DFT results

[PBEsol on r2SCAN+rVV10 geometries] a (111) superlattice of rock-salt MgO and ZnO, 2 and 1 cation planes in turn, stress-free, space group P-3m1, pseudocubic axes a ≤ b ≤ c (remark: not checked against measurements): ⟨Z*aa⟩ of Mg = 2.06 e, mean magnesium dynamical effective charge along the b axis = 2.06 e, mean Born effective charge Z*cc of Mg = 2.06 e, ⟨Z*aa⟩ of Zn = 2.16 e, mean zinc dynamical effective charge along the b axis = 2.16 e, mean Born effective charge Z*cc of Zn = 2.16 e